Computed values

With HSE06, we obtain for substitutional sulfur on the phosphorus site neighboring a vacancy on the gallium sublattice in zinc-blende gallium(III) phosphide (F-43m) a transition level above valence band (0/-1) of 0.56 eV, a transition level below conduction band (0/-1) of 1.68 eV, a transition level above valence band (-1/-2) of 0.80 eV and a transition level below conduction band (-1/-2) of 1.43 eV. With r²SCAN with HSE06 band edges, we obtain for hydrogen in an interstitial position in orthorhombic antiperovskite Ca3SiO (Pnma) (remark: further charges may be stable) a transition level above valence band (+1/-1) of 0.58 eV and a transition level below conduction band (+1/-1) of 0.04 eV. Calculations on a vacancy on the bismuth sublattice in pucherite (BVO) with HSE06 (remark: further charges may be stable) yield a transition level above valence band (+3/+2) of 0.69 eV, a transition level below conduction band (+3/+2) of 3.05 eV, a transition level above valence band (+2/+1) of 0.87 eV, a transition level below conduction band (+2/+1) of 2.87 eV, a transition level above valence band (+1/-3) of 1.12 eV and a transition level below conduction band (+1/-3) of 2.61 eV. With r²SCAN+rVV10 with HSE06 band edges, we obtain for a selenium antisite on the silicon site in monoclinic silicon diselenide (P2_1/c) (site 4e at 0.34 0.15 0.72) a transition level above valence band (+2/+1) of 0.31 eV, a transition level below conduction band (+2/+1) of 2.78 eV, a transition level above valence band (+1/0) of 0.47 eV, a transition level below conduction band (+1/0) of 2.62 eV, a transition level above valence band (0/-1) of 1.99 eV and a transition level below conduction band (0/-1) of 1.10 eV. Calculations on a vacancy on the phosphorus sublattice in monoclinic MgSiAsP (Cc) with r²SCAN with HSE06 band edges (remark: further charges may be stable) yield a transition level above valence band (+3/+1) of 0.16 eV, a transition level below conduction band (+3/+1) of 1.70 eV, a transition level above valence band (+1/0) of 0.94 eV, a transition level below conduction band (+1/0) of 0.92 eV, a transition level above valence band (0/-1) of 1.26 eV and a transition level below conduction band (0/-1) of 0.60 eV. With DD-RSH-CAM, we obtain for Se vacancy in MgCd2ZnSe4 (I-4) (remark: further charges may be stable) a transition level above valence band (+2/0) of 1.66 eV and a transition level below conduction band (+2/0) of 1.19 eV. Calculations on a selenium antisite on the gallium site in monoclinic digallium triselenide (site 4a at 0.03 0.25 0.5) with DD-RSH-CAM (remark: further charges may be stable) yield a transition level above valence band (-1/-2) of 2.14 eV, a transition level below conduction band (-1/-2) of 0.38 eV, a transition level above valence band (-2/-3) of 2.29 eV and a transition level below conduction band (-2/-3) of 0.23 eV. With DD-RSH-CAM, we obtain for a vacancy on the sulfur sublattice in orthorhombic Mg5Se4S (Immm) (remark: further charges may be stable) a transition level above valence band (+2/+1) of 2.30 eV, a transition level below conduction band (+2/+1) of 0.84 eV, a transition level above valence band (+1/0) of 2.49 eV and a transition level below conduction band (+1/0) of 0.66 eV. With HSE06, we obtain for a vacancy on the sulfur sublattice in 15R-zinc sulphide (site 3a at 0 0 0.58) a transition level above valence band (+2/0) of 1.58 eV, a transition level below conduction band (+2/0) of 1.84 eV, a transition level above valence band (0/-1) of 3.10 eV, a transition level below conduction band (0/-1) of 0.32 eV, a transition level above valence band (-1/-2) of 3.14 eV and a transition level below conduction band (-1/-2) of 0.28 eV. With HSE06, we obtain for substitutional magnesium on the lanthanum site in cubic lanthana (site 8a at 0 0 0) (remark: further charges may be stable) a transition level above valence band (+2/+1) of 0.65 eV, a transition level below conduction band (+2/+1) of 4.29 eV, a transition level above valence band (+1/-1) of 1.34 eV and a transition level below conduction band (+1/-1) of 3.60 eV. Calculations on substitutional chromium on the zinc site in chalcopyrite-type zinc silicon phosphide with r²SCAN with HSE06 band edges yield a transition level above valence band (+1/0) of 0.63 eV, a transition level below conduction band (+1/0) of 1.36 eV, a transition level above valence band (0/-1) of 1.44 eV and a transition level below conduction band (0/-1) of 0.55 eV. Calculations on substitutional praseodymium on the thorium site in hexagonal ThRb2F6 (P-62m) with HSE06 (remark: further charges may be stable; 4f levels left out) yield a transition level above valence band (0/-1) of 1.43 eV and a transition level below conduction band (0/-1) of 7.29 eV. Calculations on hydrogen in an interstitial position in tetragonal AlInCu2S4 (I-4) with r²SCAN with HSE06 band edges yield a transition level above valence band (+1/-1) of 1.32 eV and a transition level below conduction band (+1/-1) of 0.75 eV. With HSE06, we obtain for interstitial H in ZnAs2O4 (P21/c) (remark: further charges may be stable) a transition level above valence band (+1/-1) of 3.49 eV and a transition level below conduction band (+1/-1) of 1.35 eV. Calculations on substitutional nitrogen on the oxygen site in monoclinic calcium metavanadate (C2/m) (site 4i at 0.25 0 0.4) with HSE06 (remark: further charges may be stable) yield a transition level above valence band (+3/+2) of 1.25 eV, a transition level below conduction band (+3/+2) of 3.26 eV, a transition level above valence band (+2/+1) of 1.46 eV, a transition level below conduction band (+2/+1) of 3.04 eV, a transition level above valence band (+1/0) of 1.52 eV and a transition level below conduction band (+1/0) of 2.99 eV. Calculations on substitutional nitrogen on the oxygen site in orthorhombic scandium niobate (Pnc2) (site 4c at 0.34 0.74 0.57) with HSE06 (remark: further charges may be stable) yield a transition level above valence band (+3/-1) of 1.94 eV and a transition level below conduction band (+3/-1) of 2.97 eV.